Simulation summary

formula, space group, case, functional, remark, result
one Sb atom adsorbed on suspended graphene with an SW(55-77) defect, -, -, rev-vdW-DF2 on r2SCAN+rVV10 geometries, the same calculation in r2SCAN+rVV10 missed its lab check, "binding energy at the global-minimum site with respect to the free atom, positive if bound 0.58 eV; saddle-point energy for permeation relative to the free atom 5.88 eV; energy at the most stable site relative to an adatom on the pristine sheet -0.40 eV; ETS for penetration vs. adatom on the pristine sheet 6.06 eV"
Cu, Fm-3m, "Ag-O pair (Ag on Cu's site and interstitial O), 108-site supercell, 2.26 Å apart, sharing 4 host neighbours, O beside 5 Cu", r2SCAN, not checked against measurements, Eb (positive if bound) -0.254 eV